First-principles data

PBEsol run on La8As4PSe3 (R-3m, No. 166) finished: electronic DOS in a window of about ±0.4 eV centered on the Fermi energy = 0.352 states/eV per atom
HSE06 run on Hf2Co4Ga3 (C2/m, No. 12), (001)-oriented surface, 7.8 Å thick film (remark: doubtful: it includes the strain energy of another functional's geometry) finished: surface energy = 1.49 J/m^2
WC run on MgScHf (P4/nmm, No. 129), (100)-oriented surface, 6.3 Å thick film finished: calculated E_gap = 0.00 eV
HSE06 run on CsMnVCl6 (P312, No. 149), neutral copper interstitial, 27 atoms per supercell finished: electronic DOS in a window of about ±0.4 eV centered on the Fermi energy = 0.122 states/eV per atom, spin polarization near the Fermi level = 100 %, total spin moment ms of the cell = 22 μ_B, maximum local spin moment = 4.597 μ_B
LDA run on CdSb2 (P-3m1), (0001) surface, 16.4 Å film finished: vacuum work function = 5.07 eV
optB88-vdW run on HfCo2 (Fd-3m) finished: electronic DOS in a window of about ±0.4 eV centered on the Fermi energy = 1.288 states/eV per atom
r2SCAN+rVV10 run on MoSTe (Pnma, No. 62), bromine replacing sulfur, 1/8 substitution finished: substitution energy = 1.53 eV
r2SCAN run on Zn2GeSi2O8 (C2/m, No. 12) finished: atomic volume = 10.8 Å^3/atom
HSE06+D3(BJ) run on In7GaSe7S (Pm, No. 6), neutral missing indium atom (site 5 of 7), 32 atoms per supercell finished: calculated widest gap in the density of states around EF = 0.970 eV, calculated occupied-unoccupied gap = 0.000 eV
r2SCAN run on KNaTa2O6 (Fm-3m, No. 225), lead replacing sodium, 1/4 substitution finished: a-axis length = 7.962 Å, average distance from the dopant site to its 12 nearest neighbors = 2.803 Å, ΔV_atom/V_atom = 1.014 %
r2SCAN+D3(BJ) run on indium(III) sulfide (In2S3) (Cm, No. 8), atomically thin sheet, 1 layer thick (remark: doubtful) finished: CBM effective mass = 0.43 m_0
PBEsol run on BaHfAs2 (P63/mmc), neutral Hf vacancy, 32-atom cell, from the pure elements finished: formation enthalpy = 5.46 eV